- gas-phase dissociative ionization e⁻ + SeH(vinyl) → Se(vinyl)⁺ (rearranged) + H + 2 e⁻: PBE0-D3(BJ)//ωB97X-D3(BJ) (remark: not checked against measurements; a ground state's spin is unsure) 0 K thermochemical limit for the reaction 11.49 eV
- a free-standing (111) film of 5 cation layers cut from non-polar orthorhombic (Pbcn) Hf0.5Zr0.5O2, indexed on a 4.9 × 5.7 × 5.2 Å cell, Hf and Zr in alternate planes, with 4 H2O taken up on each face per 48 Å² cell: r²SCAN+rVV10 (remark: not checked against measurements; some molecules are loosely bound and turn easily; sensitive to the arrangement of H) magnitude of the vacuum-level offset between the two faces 0.75 eV, shift in bulk-based ionization potential from the bare-slab value (averaged over both surfaces) -0.72 eV
- a-SiO2 (4.1 OH/nm²), reaction O-H* + SiMe2(nBu)(NMe2) → O-SiMe2(nBu)* + HNMe2 (SiMe2(nBu)(NMe2) = butyl(dimethylamino)dimethylsilane), 1.45 nm² cell: rev-vdW-DF2//r²SCAN+rVV10 (remark: not checked against measurements; one patch of a glass that a learned potential made; the slab has a lower form) overall reaction energy, separated reactants to separated products -1.11 eV
- amorphous InGaZnO4, O atom (bonded to 2 In, 1 Ga and 1 Zn; 2.58 Å from the defect) at an O vacancy (charge +2; the missing O was bonded to 1 In, 2 Ga and 1 Zn; nearest metals Ga at 2.3 Å, In at 2.4 Å, Ga at 2.5 Å, Ga at 2.8 Å and Zn at 2.9 Å): LAK on r²SCAN geometries (remark: such values missed their lab check; a learned potential made the glass) ¹⁷O quadrupolar coupling constant C_Q 4.95 MHz
- Si–Ge bond cleavage in SiH(GeH3)F-GeH3 (a cluster model of SiGe) by F⁻ in aqueous solution, 3 further explicit waters, etchant at 1 mol/L, associative path: ωB97M-V/SMD//B3LYP-D4 (remark: this method missed its lab check; no saddle was found, so a constrained structure stands in for it; in ωB97M-V/SMD it lies below a neighboring minimum, so is no barrier from that side) first transition-state free energy referenced to the reactants at infinite separation (silicon–fluorine bond formation, 25 °C) 30.7 kJ/mol
- gaseous Si(NMe2)4⁺, doublet, cation of: tetrakis(dimethylamino)silane: ωB97X-D3(BJ) length of the shortest bond between central Si and ligand N 1.688 angstrom, longest Si–N distance from the central atom to a ligand 1.754 angstrom, minimum N-Si-N angle 95 deg, max. bond angle N-Si-N 122 deg
- OH adsorbed on Si-terminated C54-TiSi2(111): rev-vdW-DF2 (remark: this method missed its lab check) E_f (vs. H2O(g), H2(g)) -0.84 eV
- amorphous In-Ga-Zn oxide (In:Ga:Zn = 10:1:1), nearest metal to an H on metal at interstitial H (charge -1): r²SCAN ΔSCF (remark: not checked against measurements; a learned potential made the glass; without the cell's charged background, about 0.2 eV higher per unit of positive charge; some sites include a lasting rearrangement of the glass; most sites probably have a lower form) average In 3d binding energy shift for 14 sites occupied by In, with respect to the In average in the defect-free film -0.12 eV, min. ΔBE(In 3d) (14 In sites, vs. mean In BE of the defect-free film) -0.57 eV, maximum ΔEB(In 3d) over 14 In-occupied sites, referenced to the mean for In in the defect-free film 0.20 eV, mean In 3d binding-energy shift of the 4 sites coordinated by 4 O and 1 H, referenced to the mean for In in the defect-free film 0.04 eV, mean In 3d binding-energy shift of the 10 sites coordinated by 5 O and 1 H, referenced to the mean for In in the defect-free film -0.19 eV
- gas-phase proton-transfer reaction TaF5 + H2O2 → Ta(OOH)F4 + HF: PW6B95-D3(BJ)//ωB97X-D3(BJ) (remark: the same calculation in ωB97M-V missed its lab check on activation energies) singlet TS enthalpy relative to isolated reactants (T = 298 K) 17.4 kJ/mol
- amorphous InGaZnO_x (In/Ga/Zn molar ratio 5/1/3), In atom (bonded to 6 O at 2.12 to 2.58 Å), defect-free, quenched sample 3: HSE06 on r²SCAN geometries (remark: such values missed their lab check, which had only other elements; a learned potential made the glass) ¹¹⁵In C_Q 187 MHz
- amorphous InGaZnO_x (In/Ga/Zn molar ratio 4/1/1), O atom (bonded to 2 In and 1 Ga; 2.44 Å from the defect) at an O vacancy (charge 0; the missing O was bonded to 3 In and 1 Ga; nearest metals Ga at 1.5 Å, In at 1.8 Å, In at 2.3 Å, In at 2.8 Å and In at 3.8 Å): DFT-r2SCAN (remark: not checked against measurements; a learned potential made the glass; with the core hole its sign may differ) initial-state O 1s binding energy relative to the average for oxygen in the defect-free film 0.34 eV, ΔEB(O 1s, initial state) with respect to the same site in the defect-free cell 0.16 eV
- hexagonal La2O3, Zn-for-La substitution, in its lowest form at each charge: DD-r²SCAN (remark: not checked against measurements) lowest principal elastic dipole moment at charge -1 and EF = Ev (positive sign: defect expands the lattice) -5.7 eV, P2 (principal elastic dipole components ordered P1 ≤ P2 ≤ P3, positive = expansive), q = -1, EF = E_VBM -5.7 eV, largest eigenvalue of the defect force-dipole tensor at charge -1, with the Fermi level at the valence band edge (positive when the defect expands the lattice) 0.1 eV